The removal of one surface atom as Ru(g) on RuAl(110) surface carrying 12.0 adsorbed fluorine atoms per nm², with no adsorbates beforehand (surface unit cell of 1.00 nm²) was studied in rev-vdW-DF2//r²SCAN+rVV10 (remark: not checked against measurements; a rebuilt layer, which a real surface needn't reach; an upper bound; r2SCAN+rVV10's magnetism here may be an artefact), where its removal energy (at the easiest site found, with any ligands taken from the surface) equals 8.02 eV.
An Au interstitial defect in monoclinic HfO2 (charge 0, spin 1/2, about C1 symmetry, nucleus: O with 4 Hf at 2.13 to 2.33 Å, 2.95 Å from the atom with the most spin) was studied in DD-PBE0 on HSE06 geometries (remark: this charge is never the stable one), where its isotropic ¹⁷O hyperfine coupling a equals -12.2 MHz, its axial ¹⁷O hyperfine coupling b (A∥ = a + 2b) equals -5.06 MHz and its net spin on the atom (in its Voronoi cell) equals 0.041 electrons.
The reaction AsH3(g) → AsH2* + H* (dissociative adsorption; AsH2 goes to the Si atom and H to the Ge atom) at two bonded surface atoms (bare Si and bare Ge) on Si(110) surface with all other surface sites capped by H (surface cell area 1.25 nm²) was studied in HSE06-D3(BJ)//r²SCAN+rVV10 (remark: not checked against measurements), where its adsorption energy before reaction (negative if bound) equals -0.98 eV and its reaction energy (from the separated reactants to the product) equals -2.25 eV.
Within DFT (r2SCAN), an O atom (bonded to 4 In at 2.13 to 2.30 Å) in amorphous In2O3 (defect-free, quenched sample 4) (remark: such values missed their lab check; a learned potential made the glass) is found to have a quadrupole coupling C_Q of ¹⁷O of -1.72 MHz and a field-gradient asymmetry η of 0.34.
Cl on O's site next to a vacancy of O in monoclinic ZrO2 [P21/c] (charge -2, spin 1/2, on the O site with 4 Zr at a mean 2.21 Å and the O site with 3 Zr at a mean 2.09 Å, about C1 symmetry, nucleus: Zr with 6 O at 2.06 to 2.26 Å, 3.47 Å from the atom with the most spin) was studied in PBEsol on HSE06 geometries (remark: not checked against measurements), where its quadrupole coupling eQVzz/h of ⁹¹Zr equals -38.0 MHz.
Within r²SCAN on r²SCAN+rVV10 geometries, a surface O atom (bonded to H and Al, and to Hf of the adsorbate; donating an H bond to Cl; 0.6 Å below the adsorbate-free surface's top heavy atom) beside intact adsorbed HfCp2Cl2 on Al2O3 (amorphous, 7.2 surface OH per nm²) (at a coverage of 0.90/nm²) (remark: one small patch, and a learned potential made the glass; the surface is metastable, as it has a lower form) is found to have a Bader charge of O (ground state) of -1.50 e and a Bader charge of O (with the core hole, counting its charge) of -0.94 e.
Within DFT (PBEsol), a Cu interstitial defect in 4H-SiC (at the global minimum of its migration energy profile) (remark: a rival form or path lies close; not checked against measurements) is found to have a lowest principal value of the elastic dipole (positive if it expands the crystal) (charge +1, Fermi level at the valence band top) of 11.0 eV, a middle principal value of the elastic dipole (positive if it expands the crystal) (charge +1, Fermi level at the valence band top) of 15.7 eV and a highest principal value of the elastic dipole (positive if it expands the crystal) (charge +1, Fermi level at the valence band top) of 15.7 eV.
the reaction Ru(dmbd)* → Ru(CH3C(CH)C(CH2)CH3)* + H* on Ru(10-15) (dmbd: 2,3-dimethylbutadiene) was studied in harmonic transition-state theory on optB88-vdW//rev-vdW-DF2 (remark: the same calculation in rev-vdW-DF2 missed its lab check on barriers), where its log10 of the forward rate constant in s⁻¹ (200 °C) equals 6.6, its log10 of the forward rate constant in s⁻¹ (300 °C) equals 7.8, its log10 of the forward rate constant in s⁻¹ (400 °C) equals 8.7 and its log10 of the backward rate constant in s⁻¹ (300 °C, per site at unit coverages) equals 5.7.
A Ga atom (neighbours O at 1.89, 1.94, 1.97 and 2.00 Å; H at 1.59 Å; nearest metal Ga at 2.79 Å; 1.59 Å from the defect) at interstitial H (charge -1; as H on metal; nearest metals Ga at 1.6 Å, Zn at 1.8 Å, Ga at 2.9 Å, In at 3.0 Å and Ga at 3.2 Å) in a-InGaZnO4 was studied in HSE06 on r²SCAN geometries (remark: such values missed their lab check; a learned potential made the glass; usually not the lowest form at this charge), where its quadrupole coupling C_Q of ⁷¹Ga equals 24.6 MHz and its field-gradient asymmetry η equals 0.67.
Within HSE06 on r²SCAN geometries, an O atom (bonded to 4 In; 2.74 Å from the defect) at an O vacancy holding one H (charge -1; as H on metal; the missing O was bonded to 2 In and 1 Ga; nearest metals In at 1.7 Å, In at 1.8 Å, In at 2.1 Å, In at 3.0 Å and In at 3.6 Å) in amorphous multicomponent oxide with In, Ga and Zn cations in a mole ratio of 4:1:1 (remark: such values missed their lab check; a learned potential made the glass; it may ionize in a larger cell; metals trap two of the electrons, and in HSE06 such forms are almost never as stable as charge +1) is found to have a quadrupole coupling C_Q of ¹⁷O of 3.37 MHz.
La on Hf's site in HfZrO4 [Pc] (polar orthorhombic phase, Hf and Zr in alternate (001) planes, charge +2, spin 3/2, about C1 symmetry, nucleus: Zr with 7 O at 2.03 to 2.28 Å, 7.65 Å from the atom with the most spin) was studied in hybrid DFT (HSE06) (remark: a lower, rearranged state exists; the defect's images may have set the spin's place; the isotropic part is numerically unsure by about 3 MHz; the isotropic part lacks core polarization), where its isotropic ⁹¹Zr hyperfine coupling a equals -4.83 MHz.
An In atom (neighbours O at 2.10, 2.13, 2.18, 2.25 and 2.30 Å; H at 2.05 Å; nearest metal Zn at 2.72 Å; 2.05 Å from the defect) at interstitial H (charge 0; as H on metal; nearest metals Zn at 1.8 Å, In at 2.0 Å, Zn at 2.8 Å, Zn at 2.9 Å and Zn at 3.0 Å) in amorphous In-Zn-O with In:Zn = 1:5 was studied in DFT (r2SCAN) (remark: a learned potential made the glass; the structure isn't a minimum in HSE06; this form is never the stable one in HSE06), where its net s spin on the atom (in its PAW sphere) equals -0.007 electrons, its net p spin on the atom (in its PAW sphere) equals 0.012 electrons and its net d spin on the atom (in its PAW sphere) equals 0.016 electrons.